First-principles data

CCCCC on the (211) surface of iridium / rev-vdW-DF2 / shortest C-Ir distance (adsorbate C, surface Ir): 1.99 Å / longest C–C bond in the adsorbed species: 1.36 Å